DFT results

1. monoclinic HfO2 in P21/c, Sn on Hf's site next to Sr on Hf's site, charge -2, atom: Sr with 7 O at 2.29 to 2.49 Å, part of the defect: HSE06 ΔSCF on r2SCAN geometries (remark: such values missed their lab check, which had only other elements) Sr 3d core-level binding energy shift relative to substitutional Sr on the Hf site in charge state -2 0.12 eV